## adsorbate-free Ru (0001) facet, C atom (bonded to H, 2 C and Zr, and to Ru of the surface) of intact adsorbed ZrCp(NMe2)3, coverage 0.99 per nm²
PBEsol ΔSCF on r²SCAN+rVV10 geometries results
remark: not checked against measurements; partly dissociated, with a bond stretched by over 18%
core-level C 1s binding-energy shift (relative to C bonded to H, 2 C and Zr in gaseous ZrCp(NMe2)3, after adding the adsorbate-free surface's work function): -0.08 eV